Zr2TlN (space group P63/mmc), (10-12) surface; r2SCAN+rVV10; electron work function 3.54 eV
YZrOs4 (space group P-3m1, no. 164); DFT (PBE); formation energy from the elements -0.34 eV/atom
NiAl12 (space group I4/mmm), (105) surface, no spin; r2SCAN meta-GGA; electron work function 4.10 eV
La3Mg3Ni2Au (space group P-62m, no. 189); r2SCAN meta-GGA; magnetic moment per atom 0.00 Bohr magnetons per atom
LiCuBr2 (space group I4_1/amd, no. 141); r2SCAN+rVV10; ρ 4.92 g/cm3; E_compound − E_competing phases 101 meV atom⁻¹; cohesive energy (E_coh) 3.12 eV/atom
Rb5GdO4 (space group I-4m2, no. 119); r2SCAN meta-GGA; ρ 3.92 g/cm3; E_compound − E_competing phases 45 meV atom⁻¹; cohesive energy (E_coh) 3.65 eV/atom
SrCuSb (space group P6_3/mmc, no. 194); r2SCAN meta-GGA; formation energy from the elements -0.83 eV/atom
NbOCl2F (space group Cmc21); HSE06 hybrid DFT; calculated smallest direct band-gap energy Eg,dir 2.81 eV